crystal & space group & functional & result \\
\hline
VTiO4 & Amm2 & r2SCAN+U & energy of formation -2.9 eV/atom \\
ordered In0.5Ga0.5Bi & P-4m2 & r2SCAN+rVV10, from the optical spectrum & plasma energy of the free electrons 3.47 eV \\
Pa2Co2Al & P4/mbm & r2SCAN meta-GGA & volume 18 Å³/atom \\
Zn3Li2F8 & C2/m & r2SCAN meta-GGA & density 4.06 g/cm³; energy above competing phases 39 meV/atom; cohesive energy 3.85 eV/atom \\